Crystal  Case  Functional  Remark  IR band intensity per simulation cell (electric field along the surface normal) [km/mol]
α-cristobalite SiO2(101) slab bearing 4.9 single silanols (≡Si-OH) per square nanometer of surface  band of the bend of OH bonded to Si (mixed with the Si-O stretch of OH bonded to Si; motion of the slab's own bonds; the 2nd highest in wavenumber of 3 such; one mode per cell) at the reacting site before the step Hf-O-H* + TiCl4 → Hf-O-TiCl3* + HCl (earlier: HfCl4 binds at O-H and loses Cl as HCl, then H2O replaces the grafted group's Cl with OH, releasing HCl (three times)), 1.6 nm² cell  DFT (PBEsol)  not checked against measurements  5.5